Q: What does r2SCAN give for the (10-11) AlCMo2 MAX phase surface in P63/mmc, No. 194?
A: The surface energy γ is 2.16 J m⁻².

Q: What does r²SCAN+rVV10 give for the (100) AsEuRbSe3 surface in P21/c, No. 14?
A: The surface energy γ is 0.29 J m⁻².

Task: estimate the r2SCAN result for the (101) AuO4Rb4 surface in I4/m, No. 87.
Answer: surface energy γ 0.29 J m⁻²

Task: estimate the r2SCAN result for the (210) CaPbSr surface in Pnma, No. 62.
Answer: surface energy γ 0.69 J m⁻²

Task: estimate the r2SCAN result for the (213) Co3Ti2Zr surface in P4/mmm, No. 123.
Answer: surface energy γ 2.40 J m⁻²

Q: What does r2SCAN give for the (101) Al5Pd2Zr surface in I4/mmm, No. 139?
A: The surface energy γ is 1.68 J m⁻².

Q: What does r²SCAN+rVV10 give for the (212) BaCaTe4 surface in P4/nbm, No. 125?
A: The surface energy γ is 0.54 J m⁻².

Q: What does r2SCAN give for the (11-20) delafossite platinum cobalt oxide surface (no spin)?
A: The surface energy γ is 2.02 J m⁻².

Task: estimate the r2SCAN result for the (11-20) beta-germanium(IV) nitride surface.
Answer: surface energy γ 1.62 J m⁻²

Task: estimate the r²SCAN+rVV10 result for the (02-1) As2Bi4Cd3 surface in P-1, No. 2.
Answer: surface energy γ 0.40 J m⁻²

Q: What does r2SCAN give for the (100) FeP4Si4 surface in P1, No. 1 (no spin)?
A: The surface energy γ is 1.43 J m⁻².

Task: estimate the r²SCAN+rVV10 result for the (12-32) surface of Pd3Se8 in R-3.
Answer: surface energy γ 0.56 J m⁻²

Q: What does r²SCAN+rVV10 give for the (0001) surface of YNi2Ga in P63/mmc (no spin)?
A: The surface energy γ is 1.62 J m⁻².

Task: estimate the r2SCAN result for the (110) α-niobium(IV) oxide surface.
Answer: surface energy γ 1.23 J m⁻²

Q: What does r2SCAN give for the (11-26) surface of Ra3In4O9 in R-3m?
A: The surface energy γ is 0.98 J m⁻².

Q: What does r2SCAN give for the (010) Ag2P3 surface in C2/m, No. 12 (another cut) (remark: may be polar)?
A: The surface energy γ is 0.87 J m⁻².

Q: What does r2SCAN give for the (111) BeRu2W surface in Fm-3m, No. 225?
A: The surface energy γ is 3.41 J m⁻².

Task: estimate the r²SCAN+rVV10 result for the (100) spinel zinc gallium oxide surface in Fd-3m, No. 227 (remark: may be polar).
Answer: surface energy γ 2.11 J m⁻²

Q: What does r²SCAN+U give for the (11-1) GeMn16O48Si15 surface in P1, No. 1?
A: The surface energy γ is 0.86 J m⁻².

Q: What does r2SCAN give for the (11-20) high-temperature B3Ba3O9Y surface?
A: The surface energy γ is 0.84 J m⁻².

Task: estimate the r2SCAN result for the (10-10) surface of hcp Ag in P63/mmc.
Answer: surface energy γ 0.95 J m⁻²
As measured, Ag (Fm-3m) has a mean surface energy of 1.14 J/m².

Q: What does r2SCAN give for the (110) Cl40HgTl24Zn7 surface in I-4m2, No. 119?
A: The surface energy γ is 0.15 J m⁻².

Q: What does r2SCAN give for the (001) scheelite-type lutetium vanadate surface in I41/a, No. 88?
A: The surface energy γ is 0.86 J m⁻².

Q: What does r²SCAN+rVV10 give for the (0001) AuPd surface in R-3m, No. 166?
A: The surface energy γ is 1.63 J m⁻².

Q: What does r2SCAN give for the (102) surface of Y4Fe3Al16 in P4/mmm?
A: The surface energy γ is 1.56 J m⁻².

Task: estimate the r²SCAN+rVV10 result for the (31-1) surface of Y2C2Te in C2/c.
Answer: surface energy γ 0.77 J m⁻²

Q: What does r²SCAN+rVV10 give for the (10-1) Ba2Li3N4Nb surface in C2/c, No. 15?
A: The surface energy γ is 0.78 J m⁻².

Task: estimate the r2SCAN result for the (100) Ag24S32Sb7Ta surface in Cm, No. 8.
Answer: surface energy γ 0.18 J m⁻²

Q: What does r2SCAN give for the (100) B20 AlPt surface in P213, No. 198?
A: The surface energy γ is 1.55 J m⁻².

Task: estimate the r2SCAN result for the (121) face of LiNiVO4 (lithium nickel vanadate) in Imma, No. 74.
Answer: surface energy γ 1.02 J m⁻²

Task: estimate the r2SCAN result for the (100) N4ScTi5 surface in C2/m, No. 12.
Answer: surface energy γ 1.70 J m⁻²

Q: What does r2SCAN give for the (021) surface of orthorhombic CaVO3 in Pnma (remark: perhaps lowered by a distortion)?
A: The surface energy γ is 1.07 J m⁻².